Simulation summary

## Pd4Au2Ag (space group #1), neutral V_Au (next to 3 Ag, 1 Au and 8 Pd), supercell of 28 atoms
r²SCAN results
mean radial shift ⟨Δr⟩ of the defect's first neighbours (negative if inward): -0.045 angstrom
maximum host-atom displacement Δr_max: 0.110 angstrom

## TlIn4I5 (space group #166), neutral V_In (site 1 of 2), supercell of 30 atoms
r²SCAN results
mean radial shift ⟨Δr⟩ of the defect's first neighbours (negative if inward): 0.073 angstrom
maximum host-atom displacement Δr_max: 0.242 angstrom

## CaAgAsO4 (space group #63), neutral V_O (site 2 of 2), supercell of 28 atoms
HSE results
mean radial shift ⟨Δr⟩ of the defect's first neighbours (negative if inward): 0.006 angstrom
maximum host-atom displacement Δr_max: 0.628 angstrom

## TaAu4 (space group #12), neutral V_Au (site 2 of 2), supercell of 30 atoms
r²SCAN results
mean radial shift ⟨Δr⟩ of the defect's first neighbours (negative if inward): -0.071 angstrom
maximum host-atom displacement Δr_max: 0.307 angstrom

## TiW3 (space group #225), neutral Ti_W (next to 8 W), supercell of 32 atoms
r²SCAN results
mean radial shift ⟨Δr⟩ of the defect's first neighbours (negative if inward): 0.025 angstrom
maximum host-atom displacement Δr_max: 0.025 angstrom

## In2Ga3Al3N8 (space group #8), neutral Al_Ga (site 2 of 3), supercell of 32 atoms
r²SCAN results
mean radial shift ⟨Δr⟩ of the defect's first neighbours (negative if inward): -0.046 angstrom
maximum host-atom displacement Δr_max: 0.058 angstrom

## Pt3NiAl4 (space group #123), neutral V_Ni, supercell of 32 atoms
r²SCAN results
mean radial shift ⟨Δr⟩ of the defect's first neighbours (negative if inward): -0.032 angstrom
maximum host-atom displacement Δr_max: 0.076 angstrom

## RuPt (space group #123), neutral V_Pt, supercell of 32 atoms
r²SCAN results
mean radial shift ⟨Δr⟩ of the defect's first neighbours (negative if inward): -0.060 angstrom
maximum host-atom displacement Δr_max: 0.088 angstrom

## Fe3Co4Pt (space group #139), neutral Pt_Co, supercell of 32 atoms
GGA-PBEsol results
remark: doubtful: the result may have an error that comes from the set-up or the analysis
mean radial shift ⟨Δr⟩ of the defect's first neighbours (negative if inward): 0.048 angstrom

## ScPb2BiO6 (space group #14), neutral Sc_Pb, supercell of 40 atoms
GGA-PBEsol results
mean radial shift ⟨Δr⟩ of the defect's first neighbours (negative if inward): -0.279 angstrom
maximum host-atom displacement Δr_max: 0.559 angstrom

## CaMg14Zr (space group P4/mmm), neutral Ca-on-Mg antisite (site 4 of 5), 32-atom cell
r²SCAN results
mean radial shift ⟨Δr⟩ of the defect's first neighbours (negative if inward): 0.076 angstrom
maximum host-atom displacement Δr_max: 0.111 angstrom

## Au3Cu5 (space group #65), neutral V_Cu (site 1 of 3), supercell of 32 atoms
r²SCAN results
mean radial shift ⟨Δr⟩ of the defect's first neighbours (negative if inward): -0.002 angstrom
maximum host-atom displacement Δr_max: 0.059 angstrom

## Ti2Pt2Cu2InAl (space group #115), neutral V_Cu, supercell of 32 atoms
r²SCAN results
mean radial shift ⟨Δr⟩ of the defect's first neighbours (negative if inward): -0.026 angstrom
maximum host-atom displacement Δr_max: 0.090 angstrom

## orthorhombic calcium ferrate(IV), neutral V_O (4-fold site), supercell of 40 atoms
r²SCAN results
mean radial shift ⟨Δr⟩ of the defect's first neighbours (negative if inward): 0.112 angstrom
maximum host-atom displacement Δr_max: 0.149 angstrom

## MnFeBr4 (space group #166), neutral V_Fe, supercell of 24 atoms
r²SCAN+rVV10 results
mean radial shift ⟨Δr⟩ of the defect's first neighbours (negative if inward): 0.048 angstrom
maximum host-atom displacement Δr_max: 0.112 angstrom

## Li4NbFe3O12 (space group #3), neutral V_Fe (site 3 of 3), supercell of 40 atoms
GGA-PBEsol results
remark: not the ground state
mean radial shift ⟨Δr⟩ of the defect's first neighbours (negative if inward): 0.186 angstrom
maximum host-atom displacement Δr_max: 0.851 angstrom